Task: estimate the rev-vdW-DF2 result for Nb substituting for one Si atom in the top layer of the Co/Si-terminated CoSi(100) surface.
Answer: height of Nb above the clean surface's top atoms 0.27 Å, displacement of Nb from the lattice site 0.29 Å, distance from Nb to the nearest Co 2.43 Å, distance from Nb to the nearest Si 2.72 Å, Bader charge of Nb 0.96 e and largest displacement of a host atom 0.07 Å

Task: estimate the rev-vdW-DF2 result for a single Nb_Si defect 1.4 Å beneath the Si-terminated NiSi2(111) surface.
Answer: height of Nb above the clean surface's top atoms -1.40 Å, displacement of Nb from the lattice site 0.04 Å, distance from Nb to the nearest Ni 2.40 Å, distance from Nb to the nearest Si 2.64 Å, Bader charge of Nb 1.07 e and largest displacement of a host atom 0.14 Å

Q: What does rev-vdW-DF2 give for Al/Sc-terminated Al3Sc(111) with one Al atom 4.9 Å below the surface replaced by Nb?
A: The height of Nb above the clean surface's top atoms is -4.89 Å, the displacement of Nb from the lattice site is 0.03 Å, the distance from Nb to the nearest Al is 2.83 Å, the distance from Nb to the nearest Sc is 2.92 Å, the Bader charge of Nb is -0.45 e and the largest displacement of a host atom is 0.10 Å.

Q: What does rev-vdW-DF2 give for W(110) with one W atom 4.4 Å below the surface replaced by Nb?
A: The height of Nb above the clean surface's top atoms is -4.41 Å, the displacement of Nb from the lattice site is 0.01 Å, the distance from Nb to the nearest W is 2.76 Å, the Bader charge of Nb is 0.70 e and the largest displacement of a host atom is 0.02 Å.